{"formula": "4H-SiC", "sg": "P63mc", "case": "Mg on Si's site next to a vacancy of C, 4H polytype, charge +1, spin 1/2, on the hexagonal site of Si and the quasi-cubic site of C, about C1 symmetry", "xc": "PBEsol on HSE06 geometries", "sum of C atomic spin populations [electrons]": 0.86, "sum of Mg atomic spin populations [electrons]": 0.05, "sum of Si atomic spin populations [electrons]": 0.09}